Nb2FePtSn2 [I-42d] by r²SCAN → hole Frohlich coupling 0.477, hole polaron binding 16 meV, hole polaron mass 1.6 m_e, mean longitudinal polar phonon 33 meV
BiLaO3 [Pnma] by r²SCAN → hole Frohlich coupling 3.30, hole polaron binding 172 meV, hole polaron mass 2.6 m_e, mean longitudinal polar phonon 50 meV
SbP3O9 [C2221] by r²SCAN → hole Frohlich coupling 8.51, mean longitudinal polar phonon 41 meV
lithium hexatitanate [C2/m] by r²SCAN → hole Frohlich coupling 7.90, mean longitudinal polar phonon 88 meV
brenkite (Ca2CO3F2) by r²SCAN → hole Frohlich coupling 26.7, mean longitudinal polar phonon 45 meV
AuLi3S2 [Ibam] by r²SCAN → hole Frohlich coupling 1.14, hole polaron binding 57 meV, hole polaron mass 0.57 m_e, mean longitudinal polar phonon 50 meV
K3BAs2 [C2/c] by r2SCAN+rVV10 and r2SCAN → hole Frohlich coupling 3.28, hole polaron binding 67 meV, hole polaron mass 2.3 m_e, mean longitudinal polar phonon 20 meV
GaSc3O6 [Cmc21] by r²SCAN → hole Frohlich coupling 2.93, hole polaron binding 238 meV, hole polaron mass 3.2 m_e, mean longitudinal polar phonon 78 meV
skutterudite iridium triarsenide by r²SCAN → hole Frohlich coupling 0.062, hole polaron binding 1.7 meV, hole polaron mass 0.054 m_e, mean longitudinal polar phonon 27 meV
C2H6SeSCl2 [P21] by r2SCAN+rVV10 and r2SCAN → hole Frohlich coupling 9.10, mean longitudinal polar phonon 22 meV
RePbO4Cl [Pmn21] by r²SCAN → hole Frohlich coupling 9.11, mean longitudinal polar phonon 24 meV
BeZnS2 [Pmc21] by r²SCAN → hole Frohlich coupling 0.984, hole polaron binding 54 meV, hole polaron mass 0.87 m_e, mean longitudinal polar phonon 54 meV